Calculated properties

r2SCAN predicts that a statistically disordered mixed crystal of Mg0.267Cd0.733CN2 (R-3m, #166) has an atomic volume of 13 Å3/atom.
r2SCAN predicts that the (1 1 0) facet of Sc4Co7Ge6 (Im-3m, #229) (terminated by a half-occupied layer of Co, with 2 Ge beneath) has a workfunction of 4.4 eV.
r²SCAN+rVV10 with HSE06 band edges predicts that a missing oxygen atom in MgMoTeO6 (magnesium telluromolybdate) (P21212, #18) (4c position, (x, y, z) = (0.15, 0.28, 0.57)) (remark: further charges may be stable) has a zero-phonon line for hole capture in charge state +1 of 2.74 eV, a lattice relaxation energy for hole capture by the +1 charge state of 1.11 eV, a mean phonon energy of the q → q + 1 hole-capture transition with q = +1 of 70 meV, a lower bound on the HR factor for hole capture at charge +1 of 15.9, a classical hole capture barrier from the configuration coordinate diagram (initial charge +1) of 0.59 eV and a luminescence peak if a centre of charge +1 captures a hole radiatively of 1.63 eV.
r²SCAN+rVV10 with HSE06 band edges predicts that silicon at the arsenic position in Ba2SrAs4 (Fdd2, #43) (Wyckoff position 16b at (0.08, 0, 0.01)) has an emission linewidth at 300 K for hole capture by the -1 charge state of 0.25 eV.